Simulation summary

When Sr2SiO4 (phase not stated) is measured, the density is 4.5 g/cm³. Sr2SiO4 (I4/mmm) was studied in GGA-PBE, where its crystallographic density Dx equals 5.14 g/cm3, its decomposition energy ΔEd (compound minus competing phases) equals 236 meV per atom and its energy of cohesion equals 5.67 eV atom⁻¹. Ti2NCl2 (P-3m1) was studied in r²SCAN+rVV10, where its crystallographic density Dx equals 3.96 g/cm3, its decomposition energy ΔEd (compound minus competing phases) equals -30 meV per atom, its energy of cohesion equals 5.42 eV atom⁻¹ and its DOS at EF equals 0.31 per eV per atom. Cs2PtP2 (Cmcm) was studied in r²SCAN+rVV10, where its crystallographic density Dx equals 5.57 g/cm3, its decomposition energy ΔEd (compound minus competing phases) equals -17 meV per atom and its energy of cohesion equals 3.64 eV atom⁻¹. As measured, LaAl2 (Fd-3m) has a density of 4.74 g/cm³ (X-ray density). Within r²SCAN, cubic Laves phase LaAl2 (Fd-3m) is found to have a crystallographic density Dx of 4.76 g/cm3, a decomposition energy ΔEd (compound minus competing phases) of -65 meV per atom, an energy of cohesion of 4.25 eV atom⁻¹ and a DOS at EF of 0.62 per eV per atom.